First-principles data

- GaTaO₄ in F4̄3m, #216, on the lattice of GaVO4: r2SCAN+D3(BJ) lowest optical phonon frequency at Γ (imaginary shown as negative) -221.4 cm⁻¹, relative permittivity ε_r (electronic contribution, averaged over directions) 2.243, directionally averaged long-wavelength refractive index 1.498, extraordinary minus ordinary refractive index 0.000
- Ti3Pt in Pm-3n: SevenNet-0 (machine-learned potential) lowest optical phonon frequency at Γ (imaginary shown as negative) 70.81 cm⁻¹
- Sb₄Se₃ in R3̄m, #166: DFT-LDA lowest optical phonon frequency at Γ (imaginary shown as negative) 38.66 cm⁻¹
- Ag₂InAlTe₂Se₂ in P1, #1: GGA-PBEsol lowest optical phonon frequency at Γ (imaginary shown as negative) 28.72 cm⁻¹
- Ga₂AlBN₄ in P4̄2m, #111: SOGGA lowest optical phonon frequency at Γ (imaginary shown as negative) 197.8 cm⁻¹, relative permittivity ε_r (electronic contribution, averaged over directions) 5.550, directionally averaged long-wavelength refractive index 2.356, extraordinary minus ordinary refractive index 0.030
- L12 Pt₃In in Pm3̄m, #221, +1.5% uniaxial strain along [111]: GGA-PBEsol lowest optical phonon frequency at Γ (imaginary shown as negative) 98.21 cm⁻¹
- BaSrS₂O₈ in R3̄, #148, at 10 GPa: PBEsol0+SOC lowest optical phonon frequency at Γ (imaginary shown as negative) -27.86 cm⁻¹
- cubic Zr₃N₄, +2% biaxial strain in the (001) plane: HSE06 hybrid DFT lowest optical phonon frequency at Γ (imaginary shown as negative) 118.8 cm⁻¹
- BeHgMg2Se4 in R3m: MACE-MPA-0 (machine-learned potential) lowest optical phonon frequency at Γ (imaginary shown as negative) 24.98 cm⁻¹
- Ce3YO in Pm-3m, at 0.5 GPa: PET-OMat-S (machine-learned potential) lowest optical phonon frequency at Γ (imaginary shown as negative) 98.83 cm⁻¹
- Ag₇Sn in Fm3̄m, #225, +1.5% biaxial strain in the (111) plane, other dimensions held: SevenNet-0 (machine-learned potential) lowest optical phonon frequency at Γ (imaginary shown as negative) 50.32 cm⁻¹
- β-cristobalite SiO₂ in I4̄2d, #122, +3% shear strain between [110] and [001]: PET-OMat-S+D3(BJ) (machine-learned potential) lowest optical phonon frequency at Γ (imaginary shown as negative) 147.8 cm⁻¹